Calculated properties

scalar-relativistic PBE0 run on pair of neutral Sc and Ga atoms in vacuum, most stable electronic state found, E = 0 for the dissociated atoms (remark: not checked against measurements) finished: interatomic potential energy U(r) at r = 1.8 Å = 3.442 eV, interatomic potential energy U(r) at r = 2 Å = 0.923 eV, interatomic potential energy U(r) at r = 2.2 Å = -0.367 eV, interatomic potential energy U(r) at r = 2.4 Å = -0.980 eV
scalar-relativistic Hartree-Fock run on an isolated pair of neutral Ne and P atoms, lowest electronic state found, relative to the separate atoms (remark: not checked against measurements) finished: interatomic potential energy U(r) at r = 0.35 Å = 999.7 eV, interatomic potential energy U(r) at r = 0.4 Å = 721.4 eV, interatomic potential energy U(r) at r = 0.45 Å = 542.1 eV, interatomic potential energy U(r) at r = 0.5 Å = 422.7 eV, interatomic potential energy U(r) at r = 0.6 Å = 263.5 eV, interatomic potential energy U(r) at r = 0.7 Å = 151.1 eV
scalar-relativistic r²SCAN run on pair of neutral K and Re atoms in vacuum, most stable electronic state found, E = 0 for the dissociated atoms (remark: not checked against measurements; lacks spin-orbit coupling, which matters here) finished: interatomic potential energy U(r) at r = 2.8 Å = -0.362 eV
scalar-relativistic LDA run on pair of neutral Ni and Bi atoms in vacuum, most stable electronic state found, E = 0 for the dissociated atoms (remark: not checked against measurements) finished: interatomic potential energy U(r) at r = 0.8 Å = 499.1 eV, interatomic potential energy U(r) at r = 0.9 Å = 307.1 eV
scalar-relativistic Hartree-Fock run on pair of neutral Ar and Ag atoms in vacuum, most stable electronic state found, E = 0 for the dissociated atoms (remark: not checked against measurements) finished: interatomic potential energy U(r) at r = 0.6 Å = 893.7 eV, interatomic potential energy U(r) at r = 0.7 Å = 535.4 eV, interatomic potential energy U(r) at r = 0.8 Å = 318.0 eV, interatomic potential energy U(r) at r = 0.9 Å = 195.2 eV, interatomic potential energy U(r) at r = 1 Å = 125.0 eV, interatomic potential energy U(r) at r = 1.1 Å = 82.87 eV
scalar-relativistic CCSD(T) run on pair of neutral Ti and La atoms in vacuum, most stable electronic state found, E = 0 for the dissociated atoms (remark: not checked against measurements) finished: interatomic potential energy U(r) at r = 1.5 Å = 19.27 eV, interatomic potential energy U(r) at r = 1.6 Å = 11.71 eV
scalar-relativistic Hartree-Fock run on pair of neutral Nb and Cs atoms in vacuum, most stable electronic state found, E = 0 for the dissociated atoms (remark: not checked against measurements) finished: interatomic potential energy U(r) at r = 0.35 Å = 8607.3 eV, interatomic potential energy U(r) at r = 0.4 Å = 5927.7 eV, interatomic potential energy U(r) at r = 0.45 Å = 4271.3 eV, interatomic potential energy U(r) at r = 0.5 Å = 3182.3 eV, interatomic potential energy U(r) at r = 0.6 Å = 1837.5 eV, interatomic potential energy U(r) at r = 0.7 Å = 1075.2 eV
scalar-relativistic Hartree-Fock run on pair of neutral Ti and Sb atoms in vacuum, most stable electronic state found, E = 0 for the dissociated atoms (remark: not checked against measurements) finished: interatomic potential energy U(r) at r = 0.25 Å = 11437.1 eV, interatomic potential energy U(r) at r = 0.3 Å = 7385.7 eV, interatomic potential energy U(r) at r = 0.35 Å = 4980.1 eV, interatomic potential energy U(r) at r = 0.4 Å = 3495.4 eV, interatomic potential energy U(r) at r = 0.45 Å = 2539.8 eV, interatomic potential energy U(r) at r = 0.5 Å = 1895.4 eV